First-principles data

Crystal	Case	Functional	Remark	Result
SiGe (F-43m) with P replacing 3.7% of the Si atoms (8.7×10²⁰ cm⁻³)	chemically ordered alloy, periodic neutral impurities, r2SCAN lattice of the undoped host, spin-orbit coupling neglected	LAK on r2SCAN geometries	the same calculation in HSE06 missed its lab check	computed change in the band gap (undoped host with as many electrons in jellium) -0.004 eV; optical effective mass (undoped host with as many electrons in jellium) 0.385 m_e; unscreened plasma energy (undoped host with as many electrons in jellium) 1.76 eV
SiGe (F-43m) with P replacing 1.56% of the Si atoms (3.7×10²⁰ cm⁻³)	chemically ordered alloy, periodic neutral impurities, r2SCAN lattice of the undoped host, spin-orbit coupling neglected	TASK on r2SCAN geometries	the same calculation in HSE06 missed its lab check	computed change in the band gap (undoped host with as many electrons in jellium) -0.013 eV; optical effective mass (undoped host with as many electrons in jellium) 0.322 m_e; unscreened plasma energy (undoped host with as many electrons in jellium) 1.25 eV
hexagonal GaN (P63mc) in which O substitutes for 1.39% of the N (dopant concentration 6.1×10²⁰ cm⁻³)	periodic dopants in the neutral charge state, lattice vectors of the r2SCAN-relaxed undoped host, spin-orbit effects omitted	r2SCAN	the same calculation in HSE06 missed its lab check	computed change in the band gap (undoped host with as many electrons in jellium) -0.012 eV; rise of the absorption edge (undoped host with as many electrons in jellium) 1.079 eV; optical effective mass (undoped host with as many electrons in jellium) 0.370 m_e; unscreened plasma energy (undoped host with as many electrons in jellium) 1.51 eV
InP (F-43m) with Ge replacing 3.7% of the In atoms (7.3×10²⁰ cm⁻³)	without spin-orbit coupling, r2SCAN+rVV10 cell size and shape kept as before doping, periodically spaced neutral dopants	HSE06 on r2SCAN geometries	this method missed its lab check	computed change in the band gap (undoped host with as many electrons in jellium) -0.043 eV; rise of the absorption edge (undoped host with as many electrons in jellium) 1.085 eV; optical effective mass (undoped host with as many electrons in jellium) 0.271 m_e; unscreened plasma energy (undoped host with as many electrons in jellium) 1.92 eV
germanium (space group Fd-3m) with a substitutional thallium concentration of 1.4×10²¹ atoms/cm³ (3.12 at.%)	neutral dopants in a periodic supercell, undoped r2SCAN lattice parameters, without SOC, CBM taken at L	TASK on r2SCAN geometries	the same calculation in HSE06 missed its lab check; the band edge that is followed isn't the host's outermost in this method	computed change in the band gap (undoped host with as many holes in jellium) 0.017 eV
SnO2 (P42/mnm) doped on the O site at an atomic ratio F/(F+O) of 3.12% (1.7×10²¹ cm⁻³)	periodic dopants in the neutral charge state, lattice vectors of the r2SCAN-relaxed undoped host, spin-orbit effects omitted	r2SCAN	the same calculation in HSE06 missed its lab check	computed change in the band gap (undoped host with as many electrons in jellium) -0.012 eV; rise of the absorption edge (undoped host with as many electrons in jellium) 1.813 eV; optical effective mass (undoped host with as many electrons in jellium) 0.453 m_e; unscreened plasma energy (undoped host with as many electrons in jellium) 2.29 eV
4H-SiC (P63mc) with a substitutional As concentration of 1.0×10²¹/cm³ (2.08% of Si lattice sites)	periodic neutral impurity centers of 3m symmetry, pseudo-cubic site with a first shell of 4 C, pristine r2SCAN lattice vectors, non-SOC calculation	TASK on r2SCAN geometries	the same calculation in HSE06 missed its lab check; another form is close in energy, and other methods may prefer it	computed change in the band gap (undoped host with as many electrons in jellium) -0.026 eV; optical effective mass (undoped host with as many electrons in jellium) 0.417 m_e; unscreened plasma energy (undoped host with as many electrons in jellium) 1.83 eV
2H-MoTe2 (P63/mmc) with 12.5% of the Mo atoms replaced by Ta (1.6×10²¹ cm⁻³)	bulk layered structure, periodically repeated neutral impurities, r2SCAN+rVV10 lattice of the pure host, spin-orbit coupling not included	HSE06 on r2SCAN+rVV10 geometries	this method missed its lab check	computed change in the band gap (undoped host with as many holes in jellium) -0.039 eV
silicon-doped R3m InGaZnO4 with a dopant concentration of 1.4×10²¹ cm⁻³ (11.1% of the gallium sites)	crystalline, separate Ga and Zn layers, periodic dopants (q = 0), undoped r2SCAN cell, w/o SOC	TASK on r2SCAN geometries	the same calculation in HSE06 missed its lab check	computed change in the band gap (undoped host with as many electrons in jellium) -0.034 eV; rise of the absorption edge (undoped host with as many electrons in jellium) 1.243 eV; optical effective mass (undoped host with as many electrons in jellium) 0.473 m_e; unscreened plasma energy (undoped host with as many electrons in jellium) 1.99 eV
Si (Fd-3m) with Al on 3.12% of the Si sites (1.5×10²¹ cm⁻³)	periodic array of neutral dopants, at the undoped r2SCAN lattice, no spin-orbit coupling	r2SCAN	the same calculation in HSE06 missed its lab check	computed change in the band gap (undoped host with as many holes in jellium) 0.032 eV; optical effective mass (undoped host with as many holes in jellium) 0.396 m_e; unscreened plasma energy (undoped host with as many holes in jellium) 2.32 eV
crystalline germanium (Fd-3m) with 8.1×10²⁰ cm⁻³ of phosphorus impurities occupying 1.85% of the lattice sites	neutral dopants in a periodic supercell, undoped r2SCAN lattice parameters, without SOC, CBM taken at L	r2SCAN	the same calculation in HSE06 missed its lab check; the band edge that is followed isn't the host's outermost in this method	computed change in the band gap (undoped host with as many electrons in jellium) -0.008 eV
InP (F-43m) with Te replacing 1.56% of the P atoms (3.1×10²⁰ cm⁻³)	without spin-orbit coupling, r2SCAN+rVV10 cell size and shape kept as before doping, periodically spaced neutral dopants	LAK on r2SCAN geometries	the same calculation in HSE06 missed its lab check	computed change in the band gap (undoped host with as many electrons in jellium) -0.003 eV
β-Ga2O3 (C2/m) with Hf on 2.5% of the Ga sites (9.5×10²⁰ cm⁻³)	periodic array of neutral dopants, site beside 6 O, at the undoped r2SCAN lattice, no spin-orbit coupling	TASK on r2SCAN geometries	the same calculation in HSE06 missed its lab check	computed change in the band gap (undoped host with as many electrons in jellium) -0.034 eV; rise of the absorption edge (undoped host with as many electrons in jellium) 0.953 eV; optical effective mass (undoped host with as many electrons in jellium) 0.437 m_e; unscreened plasma energy (undoped host with as many electrons in jellium) 1.73 eV
SiGe (F-43m) with Tl replacing 3.12% of the Si atoms (7.3×10²⁰ cm⁻³)	chemically ordered alloy, periodic neutral impurities, r2SCAN lattice of the undoped host, spin-orbit coupling neglected	HSE06 on r2SCAN geometries	this method missed its lab check	computed change in the band gap (undoped host with as many holes in jellium) -0.006 eV; optical effective mass (undoped host with as many holes in jellium) 0.321 m_e; unscreened plasma energy (undoped host with as many holes in jellium) 1.77 eV
GaAs (F-43m) with Mg replacing 1.56% of the Ga atoms (3.4×10²⁰ cm⁻³)	periodic dopants in the neutral charge state, lattice vectors of the r2SCAN-relaxed undoped host, spin-orbit effects omitted	TASK on r2SCAN geometries	the same calculation in HSE06 missed its lab check	computed change in the band gap (undoped host with as many holes in jellium) 0.004 eV; rise of the absorption edge (undoped host with as many holes in jellium) 0.288 eV; optical effective mass (undoped host with as many holes in jellium) 0.385 m_e; unscreened plasma energy (undoped host with as many holes in jellium) 1.11 eV
ZnO (P63mc) with Y on 6.25% of the Zn sites (2.6×10²¹ cm⁻³)	periodic array of neutral dopants, at the undoped r2SCAN lattice, no spin-orbit coupling	LAK on r2SCAN geometries	the same calculation in HSE06 missed its lab check	computed change in the band gap (undoped host with as many electrons in jellium) -0.026 eV; rise of the absorption edge (undoped host with as many electrons in jellium) 1.948 eV; optical effective mass (undoped host with as many electrons in jellium) 0.579 m_e; unscreened plasma energy (undoped host with as many electrons in jellium) 2.51 eV
C-substituted InAs (F-43m, As-site dopant fraction 6.25%, dopant concentration 1.1×10²¹ cm⁻³)	without spin-orbit coupling, r2SCAN+rVV10 cell size and shape kept as before doping, periodically spaced neutral dopants	LAK on r2SCAN geometries	the same calculation in HSE06 missed its lab check	computed change in the band gap (undoped host with as many holes in jellium) 0.009 eV; rise of the absorption edge (undoped host with as many holes in jellium) 0.541 eV; optical effective mass (undoped host with as many holes in jellium) 0.521 m_e; unscreened plasma energy (undoped host with as many holes in jellium) 1.72 eV
InGaZnO4 (R3m) with Sn on 4% of the Ga sites (4.9×10²⁰ cm⁻³)	crystal with Ga and Zn in separate layers, periodic array of neutral dopants, at the undoped r2SCAN lattice, no spin-orbit coupling	TASK on r2SCAN geometries	the same calculation in HSE06 missed its lab check	computed change in the band gap (undoped host with as many electrons in jellium) -0.011 eV; rise of the absorption edge (undoped host with as many electrons in jellium) 0.714 eV; optical effective mass (undoped host with as many electrons in jellium) 0.367 m_e; unscreened plasma energy (undoped host with as many electrons in jellium) 1.36 eV
germanium (space group Fd-3m) with a substitutional bismuth concentration of 1.4×10²¹ atoms/cm³ (3.12 at.%)	neutral dopants in a periodic supercell, undoped r2SCAN lattice parameters, without SOC, CBM taken at L	TASK on r2SCAN geometries	the same calculation in HSE06 missed its lab check; the band edge that is followed isn't the host's outermost in this method	computed change in the band gap (undoped host with as many electrons in jellium) -0.023 eV
4H polytype of SiC (P6₃mc) in which boron occupies 0.781% of the silicon sites (3.8×10²⁰ dopants per cm³)	periodic supercell, dopant charge state q = 0, h site next to 4 C, undoped r2SCAN cell parameters, site point group 3m, SOC not included	LAK on r2SCAN geometries	the same calculation in HSE06 missed its lab check; another form is close in energy, and other methods may prefer it	computed change in the band gap (undoped host with as many holes in jellium) 0.010 eV; optical effective mass (undoped host with as many holes in jellium) 1.17 m_e; unscreened plasma energy (undoped host with as many holes in jellium) 0.666 eV
3C-SiC (space group F-43m) doped with 3.0×10²¹ cm⁻³ B occupying 6.25% of the Si sites	periodic dopants in the neutral charge state, lattice vectors of the r2SCAN-relaxed undoped host, spin-orbit effects omitted	LAK on r2SCAN geometries	the same calculation in HSE06 missed its lab check	computed change in the band gap (undoped host with as many holes in jellium) 0.082 eV; optical effective mass (undoped host with as many holes in jellium) 0.742 m_e; unscreened plasma energy (undoped host with as many holes in jellium) 2.37 eV
Nb-doped 2H-WSe2 (P63/mmc) with 2% of W sites substituted (3.2×10²⁰ cm⁻³)	bulk layered structure, periodically repeated neutral impurities, r2SCAN+rVV10 lattice of the pure host, spin-orbit coupling not included	r2SCAN on r2SCAN+rVV10 geometries	the same calculation in HSE06 missed its lab check	computed change in the band gap (undoped host with as many holes in jellium) 0.005 eV
heavily lutetium-doped ZnO (P63mc, 6.25% of the zinc replaced, 2.6×10²¹ dopant atoms/cm³)	periodic dopants in the neutral charge state, lattice vectors of the r2SCAN-relaxed undoped host, spin-orbit effects omitted	LAK on r2SCAN geometries	the same calculation in HSE06 missed its lab check	computed change in the band gap (undoped host with as many electrons in jellium) -0.026 eV; rise of the absorption edge (undoped host with as many electrons in jellium) 1.948 eV; optical effective mass (undoped host with as many electrons in jellium) 0.579 m_e; unscreened plasma energy (undoped host with as many electrons in jellium) 2.51 eV
heavily antimony-doped 3C-SiC (F-43m) with 0.926% carbon-site substitution (4.5×10²⁰ cm⁻³)	periodic dopants in the neutral charge state, lattice vectors of the r2SCAN-relaxed undoped host, spin-orbit effects omitted	TASK on r2SCAN geometries	the same calculation in HSE06 missed its lab check	computed change in the band gap (undoped host with as many electrons in jellium) -0.014 eV; optical effective mass (undoped host with as many electrons in jellium) 0.308 m_e; unscreened plasma energy (undoped host with as many electrons in jellium) 1.42 eV